First-principles data

| compound | functional | E$_{c}$(second layer) - E$_{c}$(first layer) [eV] | E$_{v}$(first layer) - E$_{v}$(second layer) [eV] | calculated E$_{g}$(first layer) [eV] | calculated E$_{g}$(second layer) [eV] |
|---|---|---|---|---|---|
| Al0.1875Ga0.8125As/Al0.6875Ga0.3125As on GaAs(110) | HSE06 + spin-orbit coupling | 0.137 | 0.279 | 1.53 | 1.95 |